Calculated properties

Q: What does DFT-r2SCAN give for chalcopyrite MgGeP2?
A: The max. phonon frequency is 419 cm-1, the highest zone-center longitudinal optical phonon frequency is 419 cm-1, the DOS-weighted average phonon frequency ωav is 254 cm-1, the Debye temperature from the mean phonon frequency is 487 K, the maximum phonon gap width Δω_max is 0 cm-1 and the ZPVE is 47.3 meV per atom.

Task: estimate the DFT-r2SCAN result for Mn2GeSe4 (space group Pnma) (at 300 K).
Answer: cubic anharmonicity of the forces at classical thermal amplitudes as a percentage of the harmonic term 20, 100 × τ_4ph⁻¹/τ_total⁻¹ for heat-carrying modes 8 and coherence contribution to lattice thermal conductivity in percent 16